crystal	space group	case	method	remark	result
ordered InAs₀.₇₅Sb₀.₂₅	R3m, #160	under biaxial strain of -1.5% in the (0001) plane, other dimensions fixed	N12	-	lowest optical phonon at the zone centre (negative if imaginary) 30.96 cm⁻¹
Pt₃Pd₃Ge₂Si	P6̄, #174	-	PET-OMAD-S (machine-learned potential)	-	lowest optical phonon at the zone centre (negative if imaginary) 45.12 cm⁻¹
ordered PbS₀.₂₅Se₀.₅Te₀.₂₅	P4/mmm, #123	under biaxial strain of +1% in the (001) plane, other dimensions fixed	LDA	-	lowest optical phonon at the zone centre (negative if imaginary) -63.84 cm⁻¹
α-Ta₂C	-	sheared by +3.6% between the [112̄0] and [11̄00] axes	MACE-MPA-0 (machine-learned potential)	-	lowest optical phonon at the zone centre (negative if imaginary) 110.3 cm⁻¹
ZrNb₃C₄	Pmmm, #47	-	PBEsol	-	lowest optical phonon at the zone centre (negative if imaginary) 119.7 cm⁻¹; electron-phonon coupling constant λ 0.743; electrons' mean free path at 300 K 4.188 nm
InGeGaTe3	I4mm	-	PET-OMat-S (machine-learned potential)	-	lowest optical phonon at the zone centre (negative if imaginary) -61.14 cm⁻¹
In3Ga3Sb2P4	Cm	+1.6% biaxial strain in the (001) plane, other dimensions held	r2SCAN	-	lowest optical phonon at the zone centre (negative if imaginary) 38.66 cm⁻¹
NbSn₂S₂Se₄	P3m1, #156	-	r²SCAN+rVV10	-	lowest optical phonon at the zone centre (negative if imaginary) 20.80 cm⁻¹
InGaAl₄N₃P₃	Cm, #8	+1.5% [100] uniaxial strain	r2SCAN	-	lowest optical phonon at the zone centre (negative if imaginary) 97.33 cm⁻¹
Pt₈NiPd	P4/m, #83	-0.8% biaxial strain parallel to (001)	PBEsol	-	lowest optical phonon at the zone centre (negative if imaginary) 90.94 cm⁻¹
TiAg₃	P6₃/mmc, #194	+1% biaxial strain parallel to (0001)	r2SCAN	doubtful	lowest optical phonon at the zone centre (negative if imaginary) -159.6 cm⁻¹
H3S2	P1	-	rVV10	-	lowest optical phonon at the zone centre (negative if imaginary) 48.24 cm⁻¹
MgSnZn2Te4	I-4	-	PBEsol	-	lowest optical phonon at the zone centre (negative if imaginary) 29.82 cm⁻¹; mean electronic relative permittivity 9.804; long-wavelength refractive index (mean over directions) 3.131
ordered Rb₀.₅K₁.₅NaAs	P3m1, #156	-3% [112̄0] uniaxial strain	r2SCAN	-	lowest optical phonon at the zone centre (negative if imaginary) 48.54 cm⁻¹
2H-YCuO2	P63/mmc	+2.4% shear strain between [11-20] and [1-100]	r2SCAN	-	lowest optical phonon at the zone centre (negative if imaginary) 38.30 cm⁻¹; mean electronic relative permittivity 4.639; long-wavelength refractive index (mean over directions) 2.154
PtZnAgSb	F4̄3m, #216	-	SevenNet-0 (machine-learned potential)	-	lowest optical phonon at the zone centre (negative if imaginary) 39.53 cm⁻¹